Within LAK, trigonal InTaScC in P-3m1 (P3m1-ordered, unlike-pair fraction 0%) (remark: doubtful: it includes the strain energy of another functional's geometry) is found to have a relative energy vs. P-6m2 ordering of 84.23 meV per atom.

GeTiO4 in P63mc was studied in rigid-ion Morse (force field), where its relative energy vs. P-6m2 ordering equals 0.125 meV per atom.

Within DFT (PBE), orthorhombic ZrHfN2 in Fdd2 (remark: doubtful: it includes the strain energy of another functional's geometry) is found to have a relative energy vs. P-6m2 ordering of 0.745 meV per atom.

Mo2SSe3 in P-3m1 (P-3m1 order with 5% unlike pairs) was studied in MS2 (remark: doubtful: it includes the strain energy of another functional's geometry), where its relative energy vs. P-6m2 ordering equals -1.098 meV per atom.

Within DFT-LDA, hexagonal MoSeTe in P63mc is found to have a relative energy vs. P-6m2 ordering of -7.115 meV per atom.

Within DFT-LDA, trigonal MoSSe in P-3m1 (remark: doubtful: it includes the strain energy of another functional's geometry) is found to have a relative energy vs. P-6m2 ordering of -2.726 meV per atom.

Within MACE-MPA-0+D3(BJ) (machine-learned potential), trigonal CdY2Se4 in P3m1 (P3m1-ordered, unlike-pair fraction 50%) is found to have a relative energy vs. P-6m2 ordering of 56.77 meV per atom.

Within DFT (PBE), orthorhombic PbLi in Pmmn (remark: doubtful: it includes the strain energy of another functional's geometry) is found to have a relative energy vs. P-6m2 ordering of 16.19 meV per atom.